{"compound": "Pd2 Sc1 Si2 Ta1", "space_group": "R3m", "method": "PET-OMat-S (machine-learned potential)", "volume [Å³ per atom]": 18.0}